crystal  case  method  remark  result
polar Pca2_1 Hf0.5Zr0.5O2(001) slab between two HfN(110) electrodes held at the same potential  8 cation planes thick, ordered alloy, rock-salt HfN strained to fit the film, abrupt single-domain model, polarization counted from cubic fluorite  RPBE on r²SCAN+rVV10 geometries  not checked against measurements; the electrode is strained by up to 5.1%; a band edge may be pinned at the Fermi level  through-thickness electric field in the film (positive along P, negative against it) -2.8 MV/cm
gaseous Zn(NH2)2  name: diamidozinc  binary-encounter-Bethe (BEB) theory on Hartree-Fock orbitals with an ωB97M-V threshold  this method missed its lab check  total electron ionization (EI) cross-section maximum 8.04 Å²
a-In–Ga–Zn–O with cation ratio In:Ga:Zn = 3:2:1  O atom (bonded to 1 In and 2 Ga; 3.50 Å from the defect) at interstitial H (charge -1; as H on metal; nearest metals Ga at 1.7 Å, Zn at 1.7 Å, Ga at 2.4 Å, In at 2.9 Å and In at 2.9 Å)  DFT (r2SCAN)  such values missed their lab check; a learned potential made the glass; usually not the lowest form at this charge  ¹⁷O NMR quadrupolar coupling parameter C_Q 4.46 MHz; EFG asymmetry parameter η 0.23
otherwise H-terminated Si(001)-(2×1)  reaction F* + H* → HF(g) (recombinative desorption) at facing atoms of two dimer rows (Si-F and Ge-H), 2.36 nm² cell  transition-state theory on rev-vdW-DF2//r²SCAN+rVV10  r2SCAN+rVV10 missed its lab check on barriers; a state with two lone dangling bonds may have a lower, spin-polarized form; the products lie above the transition state  log₁₀ k at 400 °C (barrier crossing, k in s⁻¹) -5.9; log₁₀ k at 600 °C (barrier crossing, k in s⁻¹) -1.5; log₁₀ k at 800 °C (barrier crossing, k in s⁻¹) 1.3; log₁₀ k at 1000 °C (barrier crossing, k in s⁻¹) 3.2